Simulation summary

According to r2SCAN meta-GGA, Co2Ni3Pd3 (space group P2/m) has a calculated band gap E_g of 0.0 eV.

According to r2SCAN meta-GGA, Ba3SiSe (space group Imma) has a ΔE_f of -1.1 eV per atom.

At the MACE-MPA-0 (machine-learned potential) level, Au4AlGa3O8 (space group P1) (remark: doubtful: it relaxed to a cell whose proportions differ from the given one's by over 8%) shows a ΔE_f of -1.2 eV per atom.

According to PET-OMat-S (machine-learned potential), LaCoInGaBi (space group P-1) (Pmmm ordering) has a cell volume per atom of 25 Å3/atom.